Relaxed structures from a DFT study of interstitial N at the (211) twin boundary in C11b MoSi2

They can include metastable forms and reference structures, such as a clean host or a free molecule. Learned potentials proposed many of the starting structures, and made any amorphous part.

A periodic cell (Mo54NSi108), relaxed in r2SCAN with the first 27 atoms held:
163
Lattice="9.3072 3.9741 0 -2.8638 7.9482 0 0 0 25.7905" pbc="T T T"
Si 2.416 1.408 0
Mo 4.375 2.888 0
Si -0.39 4.099 0
Si 6.769 4.099 0
Si 4.564 5.382 0
Mo -0.637 6.862 0
Mo 6.523 6.862 0
Si 1.757 8.073 0
Si 6.712 9.357 0
Si 1.405 5.664 1.226
Si 8.564 5.664 1.226
Si 3.553 9.638 1.226
Mo 1.447 3.079 1.564
Mo 3.594 7.053 1.564
Mo 5.742 11.027 1.564
Si 3.587 4.451 1.991
Si -1.425 8.425 1.991
Si 5.735 8.425 1.991
Si 3.587 4.451 23.8
Si -1.425 8.425 23.8
Si 5.735 8.425 23.8
Mo 1.447 3.079 24.226
Mo 3.594 7.053 24.226
Mo 5.742 11.027 24.226
Si 1.405 5.664 24.564
Si 8.564 5.664 24.564
Si 3.553 9.638 24.564
Si 3.615 1.919 2.437
Si -1.397 5.893 2.439
Si 5.763 5.893 2.438
Mo 5.72 3.321 2.938
Mo 0.708 7.295 2.937
Mo 7.866 7.295 2.938
Si 0.691 4.713 3.417
Si 7.852 4.713 3.418
Si 2.84 8.687 3.416
Si 0.723 2.184 3.84
Si 2.871 6.158 3.839
Si 5.02 10.132 3.84
Mo 2.865 3.579 4.321
Mo -2.148 7.552 4.322
Mo 5.013 7.553 4.322
Si 5.008 4.989 4.816
Si -0.006 8.963 4.818
Si 7.154 8.963 4.819
Si 5.02 2.449 5.24
Si 0.007 6.424 5.242
Si 7.167 6.423 5.244
Mo -0.001 3.842 5.735
Mo 7.162 3.844 5.742
Mo 2.15 7.819 5.736
Si -0.003 1.264 6.204
Si 2.144 5.239 6.199
Si 4.295 9.214 6.203
Si 2.149 2.706 6.664
Si 4.299 6.681 6.663
Si 6.444 10.654 6.671
Mo 4.297 4.102 7.125
Mo -0.722 8.077 7.127
Mo 6.441 8.073 7.132
Si -0.724 5.494 7.625
Si 6.435 5.49 7.632
Si 1.43 9.47 7.625
Si 1.436 6.933 8.045
Si -0.714 2.952 8.054
Si 6.448 2.952 8.059
Mo 1.424 4.361 8.528
Mo 3.584 8.343 8.541
Mo 8.585 4.363 8.559
Si 1.412 1.784 9.017
Si 3.57 5.771 9.007
Si 5.722 9.73 9.035
Si 3.612 3.241 9.441
Si -1.41 7.202 9.459
Si 5.752 7.2 9.456
Mo -1.424 4.622 9.929
Mo 5.726 4.61 9.947
Mo 0.718 8.591 9.909
Si 0.679 6.037 10.397
Si 7.833 6.01 10.449
Si 2.842 9.971 10.454
Si 0.669 3.514 10.896
Si 7.861 3.478 10.894
Si 2.856 7.463 10.889
Mo 2.793 4.926 11.243
Mo 0.709 0.875 11.327
Mo 5.024 8.83 11.318
Si 2.732 2.335 11.49
Si 5.008 6.279 11.637
Si -2.108 6.246 11.658
Si -0.292 2.538 12.895
N 3.759 2.498 12.895
Si 4.591 4.091 12.894
Mo -0.094 5.037 12.894
Mo 7.026 5.04 12.895
Si 1.883 6.499 12.896
Si -0.296 7.761 12.89
Si 6.83 7.816 12.895
Mo 2.228 8.888 12.895
Si 4.034 10.491 12.895
Si -2.106 6.246 14.131
Si 5.007 6.278 14.153
Si 2.733 2.333 14.3
Mo 0.709 0.874 14.461
Mo 2.793 4.925 14.547
Mo 5.024 8.829 14.472
Si 0.67 3.513 14.893
Si 7.862 3.478 14.896
Si 2.856 7.462 14.901
Si 7.834 6.009 15.341
Si 2.842 9.971 15.336
Si 0.679 6.036 15.393
Mo 5.726 4.609 15.843
Mo -1.424 4.621 15.861
Mo 0.718 8.591 15.882
Si 3.613 3.24 16.349
Si -1.41 7.202 16.33
Si 5.752 7.2 16.334
Si 1.412 1.784 16.773
Si 3.571 5.77 16.783
Si 5.722 9.729 16.755
Mo 8.585 4.362 17.23
Mo 3.584 8.343 17.249
Mo 1.424 4.36 17.262
Si -0.714 2.952 17.736
Si 6.448 2.951 17.732
Si 1.437 6.932 17.746
Si -0.724 5.493 18.165
Si 6.435 5.49 18.158
Si 1.43 9.469 18.165
Mo 4.297 4.102 18.665
Mo -0.722 8.076 18.663
Mo 6.441 8.073 18.658
Si 2.149 2.706 19.126
Si 4.299 6.681 19.127
Si 6.444 10.654 19.119
Si -0.003 1.263 19.586
Si 2.144 5.238 19.591
Si 4.295 9.213 19.587
Mo 7.163 3.843 20.048
Mo -0.001 3.842 20.054
Mo 2.15 7.818 20.055
Si 0.007 6.424 20.548
Si 7.167 6.423 20.546
Si 5.021 2.449 20.55
Si 5.008 4.989 20.974
Si -0.005 8.963 20.972
Si 7.154 8.963 20.971
Mo 2.866 3.579 21.47
Mo -2.147 7.552 21.468
Mo 5.013 7.553 21.469
Si 0.723 2.183 21.95
Si 5.02 10.132 21.95
Si 2.872 6.158 21.951
Si 0.691 4.713 22.373
Si 7.852 4.713 22.371
Si 2.84 8.687 22.374
Mo 5.72 3.321 22.852
Mo 0.708 7.295 22.853
Mo 7.867 7.295 22.852
Si 3.615 1.919 23.352
Si -1.397 5.893 23.351
Si 5.763 5.893 23.352

A slab (Mo54NSi108), relaxed in r2SCAN with the first 27 atoms held:
163
Lattice="9.3072 3.9741 0 -2.8638 7.9482 0 0 0 37.88" pbc="T T F"
Si 3.594 4.459 16.245
Si -1.418 8.433 16.245
Si 5.742 8.433 16.245
Mo 1.453 3.088 16.674
Mo 3.601 7.062 16.674
Mo 5.749 11.036 16.674
Si 1.408 5.668 17.004
Si 8.568 5.668 17.004
Si 3.556 9.642 17.004
Si 2.414 1.414 18.241
Mo 4.373 2.893 18.238
Si -0.395 4.103 18.222
Si 6.764 4.103 18.222
Si 4.562 5.388 18.241
Mo -0.639 6.867 18.238
Mo 6.521 6.867 18.238
Si 1.752 8.077 18.222
Si 6.71 9.362 18.241
Si 1.387 5.667 19.472
Si 8.547 5.667 19.472
Si 3.535 9.641 19.472
Mo 1.431 3.083 19.799
Mo 3.579 7.056 19.799
Mo 5.727 11.031 19.799
Si 3.576 4.454 20.228
Si -1.435 8.428 20.228
Si 5.724 8.428 20.228
Si 2.681 2.359 6.5
Si 4.829 6.333 6.5
Si 6.977 10.307 6.5
Mo 0.689 0.853 6.986
Mo 2.837 4.827 6.986
Mo 4.984 8.801 6.986
Si 0.677 3.493 7.382
Si 7.836 3.493 7.382
Si 2.825 7.467 7.382
Si 0.742 5.977 7.827
Si 7.901 5.977 7.827
Si 2.89 9.951 7.827
Mo -1.43 4.636 8.3
Mo 5.729 4.636 8.3
Mo 0.718 8.61 8.3
Si 3.605 3.22 8.678
Si -1.407 7.195 8.678
Si 5.753 7.194 8.678
Si 1.425 1.799 9.207
Si 3.573 5.773 9.207
Si 5.72 9.747 9.207
Mo 1.432 4.366 9.72
Mo 8.592 4.366 9.72
Mo 3.58 8.34 9.721
Si -0.712 2.966 10.15
Si 6.447 2.966 10.15
Si 1.436 6.94 10.15
Si -0.715 5.508 10.583
Si 6.445 5.508 10.584
Si 1.433 9.482 10.584
Mo 4.307 4.11 11.09
Mo -0.705 8.084 11.089
Mo 6.455 8.084 11.089
Si 2.161 2.711 11.556
Si 4.309 6.685 11.556
Si 6.457 10.659 11.556
Si 0.007 1.279 12.024
Si 2.155 5.253 12.024
Si 4.303 9.227 12.024
Mo 0.007 3.852 12.501
Mo 7.167 3.852 12.501
Mo 2.155 7.826 12.501
Si 5.029 2.457 12.981
Si 0.017 6.431 12.981
Si 7.177 6.431 12.981
Si 5.014 4.998 13.399
Si 0.003 8.972 13.399
Si 7.162 8.972 13.399
Mo 2.875 3.588 13.909
Mo -2.136 7.562 13.909
Mo 5.023 7.562 13.909
Si 0.733 2.193 14.389
Si 2.88 6.167 14.389
Si 5.028 10.141 14.389
Si 0.699 4.724 14.807
Si 7.859 4.723 14.807
Si 2.847 8.698 14.807
Mo 5.726 3.331 15.302
Mo 0.714 7.305 15.302
Mo 7.874 7.305 15.302
Si 3.619 1.927 15.788
Si -1.392 5.901 15.787
Si 5.767 5.901 15.788
Si 3.602 1.924 20.685
Si -1.41 5.898 20.685
Si 5.75 5.897 20.685
Mo 5.707 3.325 21.183
Mo 0.696 7.3 21.182
Mo 7.854 7.299 21.182
Si 0.679 4.717 21.665
Si 7.839 4.717 21.666
Si 2.828 8.691 21.666
Si 0.713 2.186 22.084
Si 2.861 6.161 22.085
Si 5.009 10.135 22.085
Mo 2.853 3.583 22.564
Mo -2.158 7.557 22.563
Mo 5 7.556 22.564
Si 4.992 4.994 23.073
Si -0.019 8.969 23.071
Si 7.14 8.969 23.071
Si 5.009 2.454 23.491
Si -0.002 6.428 23.487
Si 7.157 6.427 23.489
Mo -0.011 3.849 23.983
Mo 7.15 3.848 23.987
Mo 2.14 7.824 23.988
Si -0.012 1.271 24.457
Si 2.136 5.246 24.457
Si 4.284 9.219 24.458
Si 2.135 2.711 24.924
Si 4.283 6.681 24.927
Si 6.431 10.656 24.926
Mo 4.282 4.104 25.383
Mo -0.729 8.081 25.376
Mo 6.428 8.078 25.377
Si -0.724 5.505 25.851
Si 6.433 5.5 25.859
Si 1.421 9.479 25.863
Si -0.728 2.961 26.323
Si 6.435 2.961 26.328
Si 1.423 6.938 26.329
Mo 1.42 4.366 26.785
Mo 8.579 4.359 26.792
Mo 3.574 8.334 26.798
Si 1.406 1.786 27.282
Si 3.559 5.758 27.301
Si 5.709 9.73 27.296
Si 3.557 3.221 27.743
Si -1.44 7.188 27.728
Si 5.715 7.186 27.735
Mo -1.45 4.619 28.158
Mo 5.707 4.608 28.187
Mo 0.692 8.6 28.173
Si 0.713 6.033 28.698
Si 7.846 6.019 28.681
Si 2.856 9.991 28.672
Si 0.679 3.496 29.171
Si 7.887 3.461 29.199
Si 2.875 7.428 29.201
Mo 0.69 0.912 29.562
Mo 2.833 4.889 29.566
Mo 5.009 8.852 29.585
Si 2.694 2.211 30
Si -2.135 6.226 30.057
Si 5.021 6.246 30.092
Si -0.088 7.703 30.528
Si 7.126 7.707 30.494
Si 5.124 3.796 30.564
Mo -0.05 5.089 30.919
Mo 7.148 5.087 30.916
Mo 2.111 9.088 30.892
N 3.694 3.026 31.137
Si -0.14 2.608 31.392
Si 1.971 6.621 31.408
Si 4.191 10.518 31.399

A slab (Mo54NSi108), relaxed in r2SCAN with the first 27 atoms held:
163
Lattice="9.3072 3.9741 0 -2.8638 7.9482 0 0 0 37.88" pbc="T T F"
Si 3.594 4.459 16.245
Si -1.418 8.433 16.245
Si 5.742 8.433 16.245
Mo 1.453 3.088 16.674
Mo 3.601 7.062 16.674
Mo 5.749 11.036 16.674
Si 1.408 5.668 17.004
Si 8.568 5.668 17.004
Si 3.556 9.642 17.004
Si 2.414 1.414 18.241
Mo 4.373 2.893 18.238
Si -0.395 4.103 18.222
Si 6.764 4.103 18.222
Si 4.562 5.388 18.241
Mo -0.639 6.867 18.238
Mo 6.521 6.867 18.238
Si 1.752 8.077 18.222
Si 6.71 9.362 18.241
Si 1.387 5.667 19.472
Si 8.547 5.667 19.472
Si 3.535 9.641 19.472
Mo 1.431 3.083 19.799
Mo 3.579 7.056 19.799
Mo 5.727 11.031 19.799
Si 3.576 4.454 20.228
Si -1.435 8.428 20.228
Si 5.724 8.428 20.228
N 3.102 3.564 5.444
Si 2.68 2.167 6.352
Si 6.979 10.305 6.5
Si 4.918 6.325 6.565
Mo 2.909 4.729 6.855
Mo 0.653 0.864 6.981
Mo 4.986 8.798 6.991
Si 0.657 3.48 7.4
Si 7.833 3.476 7.396
Si 2.835 7.435 7.362
Si 0.741 5.959 7.774
Si 7.88 5.983 7.844
Si 2.886 9.947 7.813
Mo -1.429 4.636 8.305
Mo 5.737 4.641 8.319
Mo 0.726 8.601 8.287
Si 3.602 3.204 8.647
Si -1.409 7.198 8.665
Si 5.759 7.205 8.713
Si 1.433 1.791 9.211
Si 3.581 5.773 9.236
Si 5.722 9.748 9.21
Mo 1.441 4.373 9.708
Mo 8.596 4.366 9.728
Mo 3.575 8.336 9.711
Si 1.427 6.936 10.135
Si -0.707 2.965 10.156
Si 6.442 2.962 10.153
Si -0.71 5.51 10.579
Si 6.449 5.505 10.595
Si 1.428 9.479 10.573
Mo 4.308 4.107 11.092
Mo -0.707 8.086 11.086
Mo 6.454 8.085 11.094
Si 2.164 2.714 11.553
Si 4.308 6.686 11.561
Si 6.458 10.659 11.558
Si 0.008 1.278 12.028
Si 2.157 5.254 12.02
Si 4.302 9.226 12.024
Mo 7.169 3.849 12.504
Mo 0.009 3.855 12.498
Mo 2.155 7.826 12.499
Si 5.029 2.455 12.981
Si 0.019 6.431 12.98
Si 7.179 6.431 12.985
Si 5.013 4.996 13.398
Si 0.002 8.973 13.396
Si 7.164 8.973 13.402
Mo 2.874 3.587 13.911
Mo -2.134 7.562 13.91
Mo 5.024 7.561 13.91
Si 0.734 2.194 14.39
Si 2.88 6.167 14.389
Si 5.029 10.141 14.389
Si 0.7 4.724 14.806
Si 7.859 4.722 14.809
Si 2.847 8.697 14.806
Mo 5.726 3.33 15.302
Mo 0.715 7.305 15.301
Mo 7.874 7.304 15.302
Si 3.619 1.928 15.786
Si -1.391 5.902 15.789
Si 5.768 5.901 15.788
Si 3.602 1.924 20.686
Si -1.409 5.898 20.686
Si 5.75 5.897 20.686
Mo 5.708 3.325 21.182
Mo 0.696 7.299 21.182
Mo 7.855 7.299 21.182
Si 0.68 4.717 21.666
Si 7.839 4.716 21.666
Si 2.828 8.69 21.666
Si 0.713 2.186 22.085
Si 2.861 6.16 22.085
Si 5.009 10.134 22.085
Mo 2.853 3.582 22.563
Mo -2.159 7.556 22.563
Mo 5.001 7.556 22.563
Si 4.992 4.995 23.072
Si -0.019 8.969 23.072
Si 7.14 8.969 23.072
Si 5.01 2.453 23.489
Si -0.002 6.427 23.489
Si 7.157 6.427 23.489
Mo -0.009 3.848 23.986
Mo 7.151 3.848 23.986
Mo 2.139 7.822 23.986
Si -0.012 1.27 24.459
Si 2.136 5.244 24.459
Si 4.284 9.218 24.459
Si 2.135 2.707 24.926
Si 4.283 6.681 24.926
Si 6.431 10.655 24.926
Mo 4.281 4.104 25.375
Mo -0.731 8.078 25.375
Mo 6.428 8.078 25.375
Si -0.726 5.504 25.856
Si 6.434 5.504 25.856
Si 1.422 9.478 25.856
Si -0.725 2.959 26.327
Si 6.434 2.959 26.327
Si 1.423 6.933 26.327
Mo 1.423 4.36 26.794
Mo 8.583 4.359 26.794
Mo 3.571 8.334 26.794
Si 1.411 1.783 27.301
Si 3.558 5.757 27.301
Si 5.706 9.732 27.301
Si 3.563 3.217 27.733
Si -1.449 7.191 27.733
Si 5.711 7.191 27.733
Mo -1.454 4.617 28.161
Mo 5.706 4.617 28.161
Mo 0.694 8.591 28.161
Si 0.687 6.024 28.678
Si 7.846 6.024 28.678
Si 2.835 9.998 28.678
Si 0.721 3.471 29.203
Si 7.88 3.471 29.203
Si 2.868 7.445 29.203
Mo 0.697 0.913 29.584
Mo 2.845 4.887 29.584
Mo 4.992 8.861 29.584
Si 2.868 2.253 30.056
Si -2.144 6.227 30.056
Si 5.016 6.227 30.056
Si 4.951 3.743 30.501
Si -0.06 7.717 30.501
Si 7.099 7.717 30.501
Mo -0.049 5.077 30.896
Mo 7.11 5.077 30.896
Mo 2.099 9.051 30.896
Si -0.202 2.609 31.382
Si 1.945 6.583 31.382
Si 4.093 10.557 31.382
